Computed values

Calculations on chromium metal (Im-3m, #229) (under +4.5% shear between [001] and [110]) with r2SCAN yield a mean distance to the nearest neighbour of 2.390 Å, a shortest distance from Cr to its first shell of neighbours of 2.390 Å and a longest distance from Cr to its first shell of neighbours of 2.494 Å.

Calculations on CdGa4O7 (C2/c, #15) with r2SCAN yield a formation energy of -1.95 eV/atom.

Calculations on KTaO2 (P63/mmc, #194) with r2SCAN0 yield a calculated band gap of 3.05 eV.

With PBEsol+DMFT, we obtain for LaMnIn5 (P4/mmm, #123) ((100) biaxial strain, ε = +1%) a largest lasting moment of a d shell in the paramagnet of 2.958 μB and a largest instantaneous moment of a d shell of 3.226 μB.

With vdW-DF3-opt2, we obtain for Nb4Mo2Si3Ge (Immm, #71) a calculated band gap of 0.00 eV.

Calculations on InScN2 (P-3m1, #164) with rev-vdW-DF2 yield a formation energy of -0.92 eV/atom.

With PET-OMat-S (machine-learned potential), we obtain for Pt7Ni5 (Pmm2, #25) ((010) biaxial strain, ε = -1%) an energy relative to the unstrained cell of 2.700 meV/atom and a mean in-plane stress, positive in tension of -3.096 GPa.

Calculations on NbW3Co8 (P-4m2) with SevenNet-l3i5 (machine-learned potential) yield a lowest optical phonon at the zone centre (negative if imaginary) of 19.34 cm⁻¹.

Calculations on CaCrF6 (R-3m, #166) (at the lattice parameters of SrCrF6) with rSCAN yield a magnetic moment of 0.25 μB/atom.

Calculations on YMn2Sn2 (I4/mmm, #139) with r2SCAN+SOC (remark: not the ground state) yield a magnetic moment of 1.57 μB/atom.

With LDA, we obtain for FeAl5 (P-62m) (spins ferromagnetic) a magnetic moment of 0.00 μB/atom.

With MACE-MPA-0 (machine-learned potential), we obtain for Ca2TaPbO6 (R3, #146) an elastic constant C44 of 35.03 GPa, a Poisson's ratio (Hill average) of 0.333, a longitudinal speed of sound in a polycrystal of 4.995 km/s, a transverse speed of sound in a polycrystal of 2.502 km/s and an elastic Debye temperature of 341.8 K.

Calculations on V5Ni (P63/mmc, #194) (under +5.4% shear between [1-100] and [0001]) with r2SCAN yield a mean distance to the nearest neighbour of 2.466 Å, a shortest distance from V to its first shell of neighbours of 2.320 Å and a longest distance from V to its first shell of neighbours of 3.101 Å.

Calculations on Tl2SbBi (P-4m2, #115) with r2SCAN yield a density of states within about 0.2 eV of the Fermi level of 0.161 states/eV per atom, a mean Fermi velocity of 5.195 10⁵ m/s, a shear modulus (Hill average) of 12.66 GPa, a Young's modulus (Hill average) of 33.74 GPa, an elastic constant C11 of 53.09 GPa and an elastic constant C12 of 19.23 GPa.

With r2SCAN, we obtain for TiCu2Ga5 (I4/mmm, #139) a volume of 14.3 Å³/atom.

Calculations on VO2 (Cmcm) (+2.25% biaxial strain in the (001) plane) with HSE06 yield a largest spin moment on one atom of 1.820 μB.

With LDA (VWN), we obtain for MnAu6Ag2 (C2/m, #12) a magnetic moment of 0.47 μB/atom.

Calculations on MgPb4SSe4 (I4/m, #87) ((001) in-plane biaxial strain of +1%, no out-of-plane cell relaxation) with LDA yield a calculated band gap of 0.76 eV.

With LDA, we obtain for MgVN2 (P63/mmc, #194) a magnetic moment of 0.09 μB/atom.

With r2SCAN, we obtain for MnFeGe (Pmmn, #59) (pressurized to 4 GPa) a longest distance from Mn to its first shell of neighbours of 3.138 Å and a change in volume of -2.893 %.

Calculations on Hf2TiTe6 (C2/m, #12) with r2SCAN+D3(BJ) yield a density of states within about 0.2 eV of the Fermi level of 0.276 states/eV per atom.

With vdW-DF-C09, we obtain for RuNi3Cu4 (Cmm2) (+3.38% shear strain between [010] and [100]) a magnetic moment of 0.13 μB/atom.

With PBEsol, we obtain for ZrTi6C2N5 (Cm, #8) (uniaxial strain ∥ [010]: -3%) a calculated band gap of 0.00 eV.

With r2SCAN, we obtain for RbNa2VO4 (I-42m) (on the lattice of KNa2VO4) (remark: doubtful) a hole mass (harmonic mean over directions) of 3.355 m_e.